Simulation summary

DFT (r2SCAN) run on B_Si defect near the polar-face SiO₂/4H-SiC interface, 1.5 Å into the amorphous SiO2 from interface 2, the C face, (000-1), of 4H-SiC against SiO2, at a site bonded to 1 C + 3 O (remark: one site in one model; the same calculation in HSE06 missed its lab check) finished: Fermi level above the 4H-SiC VBM at which charge states 0 and -1 have equal formation energy = 0.81 eV